First-principles data

According to HSE, a (110) surface slab of AuHfPt₂ (thickness of about 12 Å, with substitution of the outermost Au by Pd) has a calculated band gap of 0.00 eV.
According to r²SCAN, the neutral point defect Va_P (site 2 of 5) in ordered GaP₀.₆₂₅As₀.₃₇₅ (R3m) (48-atom supercell) has a mean outward shift of the defect site's first shell of neighbours of -0.146 Å and a largest shift of a host atom of 0.465 Å.
According to TM, the neutral point defect Va_Ag (5-fold site) in Ag₃Al₄InLa₂ (P4̄m2) (30-atom host supercell, chemical potentials taken from the elemental phases) (remark: doubtful: it includes the strain energy of another functional's geometry) has a defect formation energy of 0.81 eV.
At the GGA-PBEsol level, Al₄Co₂Ir (R3̄m) shows a density of states within about 0.2 eV of the Fermi level of 0.594 states/eV per atom.
At the r²SCAN level, a Mg₃MnO₄(100) slab (I4/mmm) (8.5 Å slab) (remark: not the ground state) shows an electron affinity of 1.76 eV.
At the mBEEF level, a B₂Co₂Hf(100) slab (I4/mmm) (6.8 Å slab) shows a density of states within about 0.2 eV of the Fermi level of 0.535 states/eV per atom.
At the N12 level, Bi3TeS3 (Cm) shows a density of states within about 0.4 eV of the Fermi level of 0.313 states/eV per atom.
At the GAM level, a neutral vanadium antisite on the Mn site in a sheet of Mn₃Te₈V (36-atom supercell) (remark: doubtful: the moment doesn't fit the electron count, so bands are partly filled on this k-mesh) shows a net spin moment of the cell of 30.17 μB and a largest spin moment on one atom of 3.645 μB.